According to r²SCAN on r²SCAN+rVV10 geometries, the reaction Si-O + H2 → Si-H + H-O of one molecule with one Si-O bond in amorphous SiO2 (mean over 3 typical bonds) (remark: barely checked against measurements; a learned potential made the glass; probably about 0.2 eV too low, to judge by coupled cluster on molecules) has an energy of the transition state with respect to the separated reactants (free molecule and glass) of 2.74 eV and an activation energy E<sub>a</sub> from the lowest-energy pre-reaction state at the bond of 2.76 eV.